First-principles data

Calculations on the cubic BP(110)/rutile-type CoF₂(100) heterojunction with r2SCAN+rVV10 with HSE06 band edges yield a valence band offset E_v(BP) − E_v(CoF₂) of 2.45 eV and a conduction band offset E_c(BP) − E_c(CoF₂) of -0.57 eV.
Calculations on P3121 Te(10-10) on I4/mmm Sr4P2O(101) with r2SCAN+rVV10 with HSE06 band edges yield a valence band offset E_v(Te) − E_v(Sr₄P₂O) of 0.49 eV and a conduction band offset E_c(Te) − E_c(Sr₄P₂O) of -1.00 eV.
Calculations on P63/mmc LiO(0001) on P63mc BeO(0001)A with r2SCAN+rVV10 with HSE06 band edges yield a valence band offset E_v(LiO) − E_v(BeO) of 1.90 eV and a conduction band offset E_c(LiO) − E_c(BeO) of -3.33 eV.
Calculations on the trigonal BaMg₂As₂(0001)/monoclinic MnPS₃(001) heterojunction with r2SCAN+rVV10 with HSE06 band edges yield a valence band offset E_v(BaMg₂As₂) − E_v(MnPS₃) of 2.32 eV and a conduction band offset E_c(BaMg₂As₂) − E_c(MnPS₃) of 0.90 eV.
With HSE06 hybrid DFT, we obtain for the cubic ZnTe(110)/tetragonal AgInSe₂(110) heterojunction (remark: not checked against measurements) a valence band offset E_v(ZnTe) − E_v(AgInSe₂) of 0.43 eV and a conduction band offset E_c(ZnTe) − E_c(AgInSe₂) of 1.58 eV.
With r2SCAN+rVV10 with HSE06 band edges, we obtain for the rhombohedral Ga₂O₃(011̄2)/wolframite-type InNbO₄(010) heterojunction a valence band offset E_v(Ga₂O₃) − E_v(InNbO₄) of 0.65 eV and a conduction band offset E_c(Ga₂O₃) − E_c(InNbO₄) of 0.42 eV.
With r2SCAN+rVV10 with HSE06 band edges, we obtain for the cubic CdS(110)/matlockite-type BaHCl(101) heterojunction a valence band offset E_v(CdS) − E_v(BaHCl) of 0.72 eV and a conduction band offset E_c(CdS) − E_c(BaHCl) of -1.60 eV.
With r2SCAN+rVV10 with HSE06 band edges, we obtain for the hexagonal ZnS(101̄0) [4H polytype]/tetragonal Bi₂O₂Se(101) heterojunction a valence band offset E_v(ZnS) − E_v(Bi₂O₂Se) of -1.00 eV.
With r2SCAN+rVV10 with HSE06 band edges, we obtain for P213 ZrOS(110) on R-3m CaCN2(11-20) a valence band offset E_v(ZrOS) − E_v(CaCN₂) of -0.25 eV and a conduction band offset E_c(ZrOS) − E_c(CaCN₂) of -1.62 eV.
With r2SCAN+rVV10 with HSE06 band edges, we obtain for P-4m2 AlInP2(100) [zincblende (110)] on Fd-3m Ge(110) (remark: not checked against measurements) a valence band offset E_v(AlInP₂) − E_v(Ge) of -1.37 eV and a conduction band offset E_c(AlInP₂) − E_c(Ge) of 0.15 eV.
With r2SCAN+rVV10 with HSE06 band edges, we obtain for the trigonal SrMg₂Bi₂(0001)/monoclinic Bi₂Se₃O₁₀(100) heterojunction a valence band offset E_v(SrMg₂Bi₂) − E_v(Bi₂Se₃O₁₀) of 3.84 eV.
Calculations on the orthorhombic SrSi₆N₈(100)/orthorhombic Ag₃PS₄(100) heterojunction with r2SCAN+rVV10 with HSE06 band edges yield a valence band offset E_v(SrSi₆N₈) − E_v(Ag₃PS₄) of -0.92 eV and a conduction band offset E_c(SrSi₆N₈) − E_c(Ag₃PS₄) of 1.23 eV.
Calculations on the tetragonal Si₃Ge(112) [diamond structure (110)]/rhombohedral MgTiO₃(011̄2) heterojunction with r2SCAN+rVV10 with HSE06 band edges yield a valence band offset E_v(Si₃Ge) − E_v(MgTiO₃) of 4.07 eV and a conduction band offset E_c(Si₃Ge) − E_c(MgTiO₃) of -0.37 eV.
Calculations on Pm-3m PbTiO3(100) on Pnma SrZrO3(010) with r2SCAN+rVV10 with HSE06 band edges yield a valence band offset E_v(PbTiO₃) − E_v(SrZrO₃) of 1.11 eV and a conduction band offset E_c(PbTiO₃) − E_c(SrZrO₃) of -1.49 eV.
With r2SCAN+rVV10 with HSE06 band edges, we obtain for the cubic ZrO₂(110)/monoclinic La₂SiO₅(101̄) heterojunction a valence band offset E_v(ZrO₂) − E_v(La₂SiO₅) of 0.50 eV and a conduction band offset E_c(ZrO₂) − E_c(La₂SiO₅) of -0.75 eV.
With r2SCAN+rVV10 with HSE06 band edges, we obtain for C2/c BiO2(100) on Pmc21 AlGaN2(100) [wurtzite (11-20)] a valence band offset E_v(BiO₂) − E_v(AlGaN₂) of -1.13 eV and a conduction band offset E_c(BiO₂) − E_c(AlGaN₂) of -3.21 eV.
Calculations on F-43m InAs(110) on I-42d CuGaTe2(110) with r2SCAN+rVV10 yield a valence band offset E_v(InAs) − E_v(CuGaTe₂) of -0.47 eV.
Calculations on F-43m BeSe(110) on I-42d CuGaS2(110), fit 2 with r2SCAN+rVV10 with dielectric-dependent hybrid r2SCAN band edges (remark: this method missed its lab check) yield a valence band offset E_v(BeSe) − E_v(CuGaS₂) of -0.81 eV and a conduction band offset E_c(BeSe) − E_c(CuGaS₂) of 0.81 eV.
Calculations on I-42d AgInTe2(110) on P-4m2 CdZnTe2(100) [zincblende (110)] with r2SCAN+rVV10 with HSE06 band edges (remark: not checked against measurements) yield a valence band offset E_v(AgInTe₂) − E_v(CdZnTe₂) of 0.19 eV and a conduction band offset E_c(AgInTe₂) − E_c(CdZnTe₂) of -0.55 eV.
Calculations on the tetragonal InGaP₂(100) [zincblende (110)]/tetragonal Ga₂AsP(100) [zincblende (110)] heterojunction with r2SCAN+rVV10 with HSE06 band edges (remark: not checked against measurements) yield a valence band offset E_v(InGaP₂) − E_v(Ga₂AsP) of -0.18 eV and a conduction band offset E_c(InGaP₂) − E_c(Ga₂AsP) of -0.16 eV.
Calculations on the tetragonal Si₃Ge(110) [diamond structure (100)]/chalcopyrite MgGeP₂(100) heterojunction, coincidence cell 2 with r2SCAN+rVV10 (remark: not checked against measurements) yield a valence band offset E_v(Si₃Ge) − E_v(MgGeP₂) of 0.58 eV and a conduction band offset E_c(Si₃Ge) − E_c(MgGeP₂) of -0.65 eV.
With r2SCAN+rVV10, we obtain for the cubic CuBr(110)/cubic CdS(110) heterojunction (remark: not checked against measurements) a valence band offset E_v(CuBr) − E_v(CdS) of 1.57 eV and a conduction band offset E_c(CuBr) − E_c(CdS) of 0.93 eV.
Calculations on the cubic MgSe(100)/hexagonal WS₂(0001) heterojunction with r2SCAN+rVV10 with HSE06 band edges yield a valence band offset E_v(MgSe) − E_v(WS₂) of -0.19 eV and a conduction band offset E_c(MgSe) − E_c(WS₂) of 0.84 eV.
Calculations on the tetragonal CuGaSe₂(110)/tetragonal ZnGeP₂(110) heterojunction with r2SCAN+rVV10 with HSE06 band edges (remark: not checked against measurements) yield a valence band offset E_v(CuGaSe₂) − E_v(ZnGeP₂) of -0.01 eV and a conduction band offset E_c(CuGaSe₂) − E_c(ZnGeP₂) of -0.51 eV.
With r2SCAN+rVV10, we obtain for the cubic GaP(110)/cubic AlP(110) heterojunction a valence band offset E_v(GaP) − E_v(AlP) of 0.59 eV. In the lab, the interface of AlP with GaP (zincblende) shows a valence band offset of 0.55 eV (GaP's edge is the higher).
Calculations on the t-ZrO₂(100)/orthorhombic Cs₂P₃(100) heterojunction with r2SCAN+rVV10 with HSE06 band edges yield a valence band offset E_v(ZrO₂) − E_v(Cs₂P₃) of -3.18 eV and a conduction band offset E_c(ZrO₂) − E_c(Cs₂P₃) of 1.12 eV.
Calculations on the cubic ZnSe(100)/t-ZrO₂(001) heterojunction with r2SCAN+rVV10 with HSE06 band edges yield a valence band offset E_v(ZnSe) − E_v(ZrO₂) of 3.76 eV and a conduction band offset E_c(ZnSe) − E_c(ZrO₂) of 0.41 eV.
With r2SCAN+rVV10 with HSE06 band edges, we obtain for I-42d ZnSnAs2(100) on F-43m CdSe(100), fit 3 (remark: not checked against measurements) a valence band offset E_v(ZnSnAs₂) − E_v(CdSe) of 0.62 eV and a conduction band offset E_c(ZnSnAs₂) − E_c(CdSe) of -0.13 eV.
Calculations on the cubic MgSe₂(100)/anti-K2NiF4-type Ca₄P₂O(001) heterojunction with r2SCAN+rVV10 with HSE06 band edges yield a valence band offset E_v(MgSe₂) − E_v(Ca₄P₂O) of -0.91 eV and a conduction band offset E_c(MgSe₂) − E_c(Ca₄P₂O) of -0.28 eV.
Calculations on the tetragonal AgInSe₂(110)/cubic InAs(110) heterojunction with r2SCAN+rVV10 (remark: not checked against measurements) yield a valence band offset E_v(AgInSe₂) − E_v(InAs) of -0.28 eV and a conduction band offset E_c(AgInSe₂) − E_c(InAs) of 0.03 eV.
With r2SCAN+rVV10 with HSE06 band edges, we obtain for the InSe(0001) (P6̄m2)/trigonal CaSb₂O₆(101̄1) heterojunction a valence band offset E_v(InSe) − E_v(CaSb₂O₆) of 2.74 eV and a conduction band offset E_c(InSe) − E_c(CaSb₂O₆) of -0.97 eV.
Calculations on the orthorhombic Sr₂Ta₂O₇(010)/orthorhombic OsP₂(101) heterojunction with r2SCAN+rVV10 with HSE06 band edges yield a valence band offset E_v(Sr₂Ta₂O₇) − E_v(OsP₂) of -3.63 eV and a conduction band offset E_c(Sr₂Ta₂O₇) − E_c(OsP₂) of -0.65 eV.